Calculated properties

tetragonal MgNi₄As₂(001) slab in P4₂/mnm, t_film = 3.7 Å; PBEsol+DMFT; maximum PM-phase persistent d-shell moment: 0.206 μB; largest instantaneous d-shell moment m_inst: 0.995 μB; mass enhancement factor: 1.723
cubic TiIrCuAl(110) slab in F4̄3m, t_film = 10.7 Å; HSE; work function: 4.33 eV
rhombohedral SiSb₂Te₄ in R3̄m, 2D sheet, 1 ML; r2SCAN+rVV10; conduction band minimum below the vacuum level: 4.14 eV
tetragonal La₈Ge₅Te in I4̄, tin at the germanium position (Sn_Ge) (site 1 of 2), 1 out of 10; AM05; D(E) averaged from about 0.4 eV below to about 0.4 eV above E_F: 0.735 states/eV per atom
rhombohedral Ru₅Co₂ in R3̄m; GGA-PBEsol; single-crystal elastic constant C13: 142.1 GPa; single-crystal elastic constant C33: 583.1 GPa; single-crystal elastic constant C44: 144.2 GPa; maximum spin magnetic moment on a single atom: 1.593 μB; Poisson's ratio (Hill): 0.262; longitudinal sound velocity v_l (polycrystalline): 6.711 km/s
Hf3S2Se3Te in Cm, sheet, 2 layers; vdW-DF3-opt1 (remark: doubtful); ionisation energy: 5.20 eV
monoclinic ScSb₃S₆ in P2₁/m, chlorine at the sulfur position (Cl_S) (site 4 of 6), 1 out of 24; r2SCAN+D3(BJ)+SOC (remark: doubtful: it includes the strain energy of another functional's geometry); substitution energy E_sub: 0.19 eV
tetragonal Ru₂PtGa₄ in I4/mmm, iridium at the platinum position (Ir_Pt), 1 out of 4; HSE; D(E) averaged from about 0.4 eV below to about 0.4 eV above E_F: 0.235 states/eV per atom
cubic MnSb₂(001) slab in Pa3̄, t_film = 12.9 Å; r²SCAN; D(E) averaged from about 0.2 eV below to about 0.2 eV above E_F: 0.325 states/eV per atom; degree of spin polarisation around E_F: 8.27 %; maximum spin magnetic moment on a single atom: 3.774 μB
tetragonal Fr₅CuO₂Po in P4/mmm; r²SCAN; lattice parameter a: 6.140 Å; lattice parameter c: 9.748 Å
hexagonal YInO₃ in P6₃cm; r2SCAN+rVV10 (remark: doubtful: it includes the strain energy of another functional's geometry); heat of formation: -2.93 eV/atom
SrCa2Te3 in Immm, (010) surface, 9.6 Å film; HSE03; conduction band minimum below the vacuum level: 2.49 eV
monoclinic HfZr₃Se₁₂ in Cm; r2SCAN+rVV10; conduction-band effective mass: 0.42 mₑ
orthorhombic Ni₃GeSe₄ in Amm2; GGA-PBEsol; volume: 19.4 A^3/atom
orthorhombic Tl₃ClBr₂ in Immm; HSE; heat of formation: -1.01 eV/atom
HfSn4SSe9, Al substituting for Sn (site 2 of 4) in a sheet, 12.5% Al; r2SCAN+rVV10 (remark: doubtful); work function: 6.30 eV
monoclinic Ag₄Zn₂TiGeSe₈ in C2; r2SCANh; calculated band gap: 1.74 eV
tetragonal FeCoSn₄ in I422; GGA-PBEsol; magnetic moment: 0.15 μB/atom
tetragonal WAl(100) slab in P4/nmm, t_film = 13.0 Å; SOGGA; specific surface energy: 3.11 J m⁻²
orthorhombic Ca₂CuO₃ in Immm; optB86b-vdW; D(E) averaged from about 0.4 eV below to about 0.4 eV above E_F: 0.129 states/eV per atom
orthorhombic MgSi₂O₅(001) slab in Cmcm, t_film = 4.8 Å; MS0 (remark: doubtful: it includes the strain energy of another functional's geometry); specific surface energy: 0.97 J m⁻²
cubic Fe₃Ge in Pm3̄m, rhenium at the iron position (Re_Fe), 16.7% Re substitution; HSE; D(E) averaged from about 0.4 eV below to about 0.4 eV above E_F: 0.275 states/eV per atom; degree of spin polarisation around E_F: -19.20 %; net magnetic moment of the simulation cell (spin only): 14.91 μB; maximum spin magnetic moment on a single atom: 3.103 μB
rhombohedral MgYPd₄Sn₂(112̄0) slab in R3̄m, t_film = 4.6 Å; HSE (remark: doubtful); D(E) averaged from about 0.2 eV below to about 0.2 eV above E_F: 0.463 states/eV per atom
hexagonal WSi₂ in P6₂22, cerium at the tungsten position (Ce_W), 1 out of 9; mBEEF (remark: doubtful: it includes the strain energy of another functional's geometry); substitution energy E_sub: 2.76 eV
tetragonal Cr₂Rh₃(001) slab in I4/mmm, t_film = 9.1 Å; GGA-PBEsol; specific surface energy: 2.31 J m⁻²
tetragonal Rh₅Zn₄Si(101) slab in P4/mmm, t_film = 5.8 Å; HSE; calculated band gap: 0.00 eV
SiTe in R-3m; HSE (remark: doubtful); D(E) averaged from about 0.4 eV below to about 0.4 eV above E_F: 0.202 states/eV per atom
orthorhombic MgHfPt₂Bi₂ in Fdd2, neutral platinum-on-magnesium antisite defect (Pt_Mg), calculated in a cell of 24 atoms; GGA-PBEsol; D(E) averaged from about 0.4 eV below to about 0.4 eV above E_F: 0.373 states/eV per atom
tetragonal Cd₂HgS₂Te(100) slab in I4̄m2, t_film = 10.8 Å; r²SCAN; conduction band minimum below the vacuum level: 4.46 eV
monoclinic Ga₄Se₃S in C2/m; r2SCAN+D3(BJ); m_h* (harmonic average over directions): 0.365 mₑ
MgHfZn in P4/nmm, (100) surface, 6.4 Å film; BEEF-vdW; D(E) averaged from about 0.2 eV below to about 0.2 eV above E_F: 0.786 states/eV per atom
SrZn2F6 in P-31m; GGA-PBEsol; conduction-band effective mass: 0.53 mₑ